First-principles data

HISS predicts that a vacant Al site close to the coherent, pseudomorphic Al₀.₅Ga₀.₅N/GaN(0001) interface (1.0 Å inside Al₀.₅Ga₀.₅N, measured from interface 2 with the N-polar (0001̄) face of GaN, bonded to 4 N) (remark: one site in one model; a broken-symmetry spin state; the same calculation in HSE06 missed its lab check) has an effective electron correlation energy, U_eff, of the defect in charge state 0 of 0.19 eV.
TASK gives O_i near the m-HfO₂(001)/a-SiO₂ interface (5.1 Å into the monoclinic HfO2 from interface 2, bonded to 3 Hf + 1 O at charge +2, bonded to 3 Hf at charge -2) (remark: one site in one model; the defect moves or rebonds away from this site; not converged with the cell's size; the same calculation in HSE06 missed its lab check) an effective electron correlation energy, U_eff, of the defect in charge state +1 of 0.12 eV.
r²SCAN predicts that a vacant In site close to the coherent, pseudomorphic In₀.₅Ga₀.₅As/InP(001) interface (8.1 Å from the interface 1 plane, in In₀.₅Ga₀.₅As, coordinated to 4 As) (remark: one site in one model; the same calculation in HSE06 missed its lab check) has an effective electron correlation energy, U_eff, of the defect in charge state -2 of 0.22 eV.
HSE06 gives interstitial hydrogen near the interface between SiO₂ and Si(111) (d = 0.8 Å from interface 2 into a-SiO₂, bonding: 1 O (q = +1), 1 Si (q = -1)) (remark: one site in one model; its rebonding leaves an atom further out short of a bond; this method missed its lab check) an effective electron correlation energy, U_eff, of the defect in charge state 0 of -0.01 eV.
TASK gives Sn substituting for Zn near the a-Al₂O₃/a-InGaZn₄O₇ interface (2.7 Å from interface 2 in a-InGaZn₄O₇, coordinated by 4 O) (remark: one site in one model; not converged with the cell's size; the same calculation in HSE06 missed its lab check) an effective electron correlation energy, U_eff, of the defect in charge state +1 of -1.57 eV.
HSE06 predicts that V_Ga near the SiO₂/GaN(11̄00) interface (3.4 Å from the interface 2 plane, in GaN, coordinated to 4 N) (remark: one site in one model; a broken-symmetry spin state; this method missed its lab check) has an effective electron correlation energy, U_eff, of the defect in charge state 0 of 0.78 eV.
TASK gives a P vacancy near the interface of pseudomorphic In0.5Ga0.5P on GaAs(001) (0.7 Å into the In0.5Ga0.5P from interface 1, at a site bonded to 3 Ga + 1 In) (remark: one site in one model; the same calculation in HSE06 missed its lab check) an effective electron correlation energy, U_eff, of the defect in charge state +2 of -0.33 eV and an effective electron correlation energy, U_eff, of the defect in charge state +1 of 1.20 eV.
HSE06 gives a-Ga₂O₃ with interstitial O (site hosting a peroxide (O–O) dimer at q = 0, O neighbours Ga at 1.93 and 1.95 Å, partner O neighbours Ga at 1.93 Å) (remark: a learned potential made the glass; not checked against measurements, and a related check on crystals missed; a single hole may be bound too weakly; one site in one model; includes a lasting rearrangement of the glass) an effective electron correlation energy (U) of -0.67 eV.
HSE06 predicts that a Si vacancy near the interface in a HfO₂/SiO₂/Si(110) stack (4.4 Å into the Si from interface 4, the lower (110) face of Si against SiO2, at a site bonded to 4 Si) (remark: one site in one model; a nearby site is lower; a lower state of another sort isn't counted; a broken-symmetry spin state; this method missed its lab check) has an effective electron correlation energy, U_eff, of the defect in charge state +1 of 0.47 eV, an effective electron correlation energy, U_eff, of the defect in charge state 0 of 0.62 eV and an effective electron correlation energy, U_eff, of the defect in charge state -1 of 0.35 eV.